Q: What does r2SCAN give for Fe2Ni3 in I4/mmm, No. 139?
A: The largest local moment is 2.96 μ_B, the magnetization is 1.64 T, the modulus of the electron spin polarization P(E_F) is 55 % and the energy advantage of parallel spin alignment over the best alternative arrangement is 31 meV per magnetic atom.
Measurements on Fe0.4Ni0.6 (alloy, Fm-3m) find a saturation moment per atom of 1.45 μB.

Task: estimate the OFR2 result for CoRuGa in P63/mmc, No. 194.
Answer: largest local moment 1.02 μ_B, magnetization 0.62 T, modulus of the electron spin polarization P(E_F) 42 % and energy advantage of parallel spin alignment over the best alternative arrangement 21 meV per magnetic atom

Task: estimate the r2SCAN result for K2Ni3F8 in C2/m (remark: the magnetic order is undecided).
Answer: largest local moment 1.71 μ_B, magnetization 0.36 T and energy advantage of parallel spin alignment over the best alternative arrangement 0.0 meV per magnetic atom

Q: What does r2SCAN give for Mn5Co6Ge in P-3m1, No. 164?
A: The largest local moment is 3.08 μ_B, the magnetization is 1.78 T, the modulus of the electron spin polarization P(E_F) is 99 % and the energy advantage of parallel spin alignment over the best alternative arrangement is 11 meV per magnetic atom.

Task: estimate the r2SCAN result for LaNiIO6 in P312, No. 149.
Answer: largest local moment 1.65 μ_B, magnetization 0.00 T and energy advantage of parallel spin alignment over the best alternative arrangement -1 meV per magnetic atom

Task: estimate the r2SCAN+rVV10 result for AgTa2F12 in P-1, No. 2 (remark: the magnetic order is undecided).
Answer: largest local moment 0.62 μ_B and magnetization 0.06 T

Q: What does r2SCAN give for Mn3Co2RuAs3 in Amm2, No. 38?
A: The largest local moment is 3.75 μ_B, the magnetization is 1.19 T, the modulus of the electron spin polarization P(E_F) is 13 % and the energy advantage of parallel spin alignment over the best alternative arrangement is 8 meV per magnetic atom.

Task: estimate the r2SCAN result for La3Si2 in P4/mbm, No. 127 (remark: the magnetic order is undecided).
Answer: largest local moment 0.12 μ_B, magnetization 0.06 T, modulus of the electron spin polarization P(E_F) 33 % and energy advantage of parallel spin alignment over the best alternative arrangement 4 meV per magnetic atom